Simulation summary

InGaZnO₄ in the amorphous state, H atom (neighbours In at 1.94 Å (which has 5 O), In at 2.23 Å (5 O); nearest O at 2.65 and 2.76 Å) at an O vacancy holding two H (charge +2; as one H on metal and a hydroxyl; the missing O was bonded to 3 In and 1 Ga; nearest metals In at 2.1 Å, In at 2.2 Å, Ga at 2.3 Å, In at 2.4 Å and Ga at 3.4 Å)
functional: r²SCAN
remark: such values missed their lab check, which had only other elements; a learned potential made the glass
C_Q(²H): 0.025 MHz
η (EFG): 0.51